Simulation summary

TaMoAu intermetallic (Cmmm, no. 65)
functional: DFT-HSE06
remark: doubtful: the cell and its end members may not have kept one structure
ΔE_mix vs. Fmmm Ta₂Au and Fmmm Mo₂Au: -112.1 meV/atom

Mg₆SeS₅ (P6̄2m, no. 189)
functional: DFT-r2SCAN
mean atomic volume: 18 Å3/atom

SrAuSi (strontium gold silicide) (P6₃/mmc, no. 194)
functional: DFT-HSE06
lowest Γ-point phonon frequency excluding acoustic modes (imaginary reported as negative): 52.20 cm-1

HfPdCuSi₂ (hafnium palladium copper silicide) (I4̄m2, no. 119)
functional: MACE-MPA-0 (machine-learned potential)
mean atomic volume: 15 Å3/atom

PbGe₃Si₈ (P3m1, no. 156)
functional: DFT-PBEsol
D(E) averaged from about 0.4 eV below to about 0.4 eV above E_F: 0.118 states/eV per atom
arithmetic mean of the Voigt and Reuss shear moduli: 45.20 GPa
Hill-averaged Young's modulus: 113.4 GPa
second-order elastic constant C11: 143.0 GPa
second-order elastic constant C12: 48.58 GPa
second-order elastic constant C13: 38.68 GPa

Zr₆AuGa intermetallic (Pm3̄, no. 200)
functional: SevenNet-l3i5 (machine-learned potential)
heat of formation: -0.3 eV/atom

WV₃N₄ (tungsten vanadium nitride) (Pmm2, no. 25), on the lattice of WMo3N4
functional: DFT-HSE06
calculated band gap E_g: 0.0 eV

TiAg₃ intermetallic (P6₃/mmc, no. 194)
functional: PET-OMat-S (machine-learned potential)
heat of formation: 0.1 eV/atom

TiCo2Ga (Fm-3m), +4.5% biaxial strain in the (001) plane, other dimensions held
functional: DFT-PBEsol
D(E) averaged from about 0.2 eV below to about 0.2 eV above E_F: 0.485 states/eV per atom
average electron speed at the Fermi level: 2.717 10⁵ m/s
electron spin polarization in an energy window around E_F: 72.46 %
maximum atom-resolved spin moment: 0.623 μ_B
total energy per atom referenced to zero strain: 59.99 meV/atom
mean in-plane stress σ_∥ (positive = tensile): 16.19 GPa

CdHg₃TeSSe₂ (Amm2, no. 38)
functional: SevenNet-0 (machine-learned potential)
B_0: 40 GPa

Al₃NP₂ (P4̄m2, no. 115)
functional: DFT-PBEsol
second-order elastic constant C33: 129.7 GPa
second-order elastic constant C44: 67.86 GPa
polycrystalline Poisson's ratio ν (Hill average): 0.284
theoretical Vickers hardness (H_v, empirical model): 8.279 GPa
isotropic aggregate V_P: 8.299 km s⁻¹
polycrystalline transverse sound velocity: 4.556 km s⁻¹

Ga₄P₂AsSb (P3m1, no. 156)
functional: MACE-MPA-0 (machine-learned potential)
lowest Γ-point phonon frequency excluding acoustic modes (imaginary reported as negative): 44.40 cm-1

Mo₂SSeTe₂ (R3m, no. 160)
functional: r²SCAN+rVV10
mean atomic volume: 22 Å3/atom

Cd2Zn3Se3Te2 (R3m), -1% biaxial strain in the (11-20) plane
functional: DFT-HSE06
mean atomic volume: 27 Å3/atom

Sc₂In₃N₅ (scandium indium nitride) (Imm2, no. 44)
functional: DFT-r2SCAN
lowest Γ-point phonon frequency excluding acoustic modes (imaginary reported as negative): 79.42 cm-1
average κ_L at room temperature: 38.44 W m⁻¹ K⁻¹
mean phonon thermal conductivity κ_ph at room temperature, excluding phonon-isotope scattering: 38.59 W m⁻¹ K⁻¹

AlGaP₂O₈ (C2, no. 5)
functional: PET-OMAD-S (machine-learned potential)
mean atomic volume: 15 Å3/atom

MgZn₄SeTe₄ (Imm2, no. 44)
functional: PET-OMat-S (machine-learned potential)
mean atomic volume: 29 Å3/atom

Zr6Al2GaC3 (C2/m)
functional: DFT-r2SCAN
remark: without LO-TO splitting
ω_max(Γ): 582 cm-1

Na₂PbGeCl₆ (R3, no. 146)
functional: DFT-r2SCAN
directional harmonic mean hole mass ⟨1/m_h*⟩⁻¹: 1.166 m0

BeZnCdTe3 (Cc)
functional: SevenNet-0 (machine-learned potential)
mean atomic volume: 29 Å3/atom

Ti₃NbC₄ (titanium niobium carbide) (R3̄m, no. 166)
functional: DFT-HSE06
second-order elastic constant C33: 563.1 GPa
second-order elastic constant C44: 215.0 GPa
polycrystalline Poisson's ratio ν (Hill average): 0.201
isotropic aggregate V_P: 10.02 km s⁻¹
polycrystalline transverse sound velocity: 6.130 km s⁻¹
θ_D from the mean sound velocity: 927.6 K

Cd₂HgS₂Te (Imm2, no. 44)
functional: DFT-HSE06
calculated band gap E_g: 0.9 eV

SrAlLaIn intermetallic (P4mm, no. 99)
functional: DFT-PBEsol
B_0: 41 GPa

FeB-type HfSi
functional: DFT-PBEsol
bulk resistivity at room temperature: 18 μΩ·cm

LaScS₂ (lanthanum scandium sulfide) (R3̄m, no. 166)
functional: DFT-HSE06
calculated band gap E_g: 0.0 eV

InGa intermetallic (P2₁/m, no. 11)
functional: DFT-HSE06
D(E) averaged from about 0.2 eV below to about 0.2 eV above E_F: 0.348 states/eV per atom
average electron speed at the Fermi level: 13.68 10⁵ m/s

Cd₄S₃Se (P3m1, no. 156)
functional: TASK
calculated band gap E_g: 2.2 eV

NbN (niobium nitride) (Pm3̄m, no. 221)
functional: DFT-HSE06
remark: without LO-TO splitting
ω_max(Γ): 534 cm-1

Ti₄Mo₃Ir intermetallic (Pmmm, no. 47)
functional: DFT-HSE06
remark: doubtful: it includes the strain energy of another functional's geometry
heat of formation: -0.3 eV/atom

AgNiAu₃Sn intermetallic (R3m, no. 160)
functional: PET-OMat-S (machine-learned potential)
heat of formation: 0.0 eV/atom

VC₂ (vanadium carbide) (P6/mmm, no. 191), on the lattice of VB2
functional: r²SCAN+SOC
D(E) averaged from about 0.2 eV below to about 0.2 eV above E_F: 0.713 states/eV per atom
maximum atom-resolved spin moment: 0.789 μ_B
highest atom-resolved orbital moment m_L in absolute value: 0.014 μ_B

Ba₂FeInO₆ (barium iron indium oxide) (Fm3̄m, no. 225)
functional: MACE-MPA-0 (machine-learned potential)
remark: not the ground state
B_0: 111 GPa